Simulation summary

* PbSn3Se4 (space group Cmmm, #65), neutral O interstitial, 32-atom cell, from the pure elements: r2SCAN energy of formation -0.9 eV
* Y5Ni2Bi (space group Fmmm), neutral Ni interstitial, 32-atom cell, from the pure elements: PET-OMat-S (machine-learned potential) energy of formation 0.3 eV
* UNI, neutral U vacancy in a sheet, 24-atom cell, from the pure elements: PET-OMat-S (machine-learned potential) energy of formation 3.6 eV
* Zr3PtNi2Zn3 (space group P31m), neutral Zr-on-Ni antisite, 27-atom cell, from the pure elements: r2SCAN energy of formation 2.9 eV
* Ca4Cu (space group Pm-3m, #221), neutral native Ca interstitial, 40-atom cell, Cu-rich: HSE06 (remark: doubtful: it includes the strain energy of another functional's geometry) energy of formation 0.3 eV
* Sc2IrCo3 (space group R-3m), neutral Sc vacancy, 24-atom cell, from the pure elements: optB88-vdW (remark: doubtful: it includes the strain energy of another functional's geometry) energy of formation 3.0 eV
* BaIn2S2Se2 (space group Cccm, #66), neutral antisite Ba on the In sublattice, 28-atom cell, from the pure elements: SevenNet-l3i5 (machine-learned potential) energy of formation -1.5 eV
* In2Ga2AlN5 (space group Cm, #8), neutral native N interstitial, 30-atom cell, from the pure elements: r2SCAN energy of formation 3.8 eV
* SrMg2In9 (space group P4/mmm), neutral In vacancy (site 1 of 4), 24-atom cell, from the pure elements: r2SCAN energy of formation 0.2 eV
* TaNb7P8 (space group Cmm2, #35), neutral antisite Ta on the Nb sublattice (site 3 of 4), 32-atom cell, from the pure elements: r2SCAN-L (remark: doubtful: it includes the strain energy of another functional's geometry) energy of formation 0.2 eV
* Nb15In (space group Pm-3m, #221), neutral antisite In on the Nb sublattice (site 2 of 4), 32-atom cell, In-rich: PBEsol energy of formation -0.1 eV
* Cu2HfSSe2 (space group P-1, #2), neutral Xe interstitial, 24-atom cell, from the pure elements: AM05 (remark: doubtful: it includes the strain energy of another functional's geometry) energy of formation 5.5 eV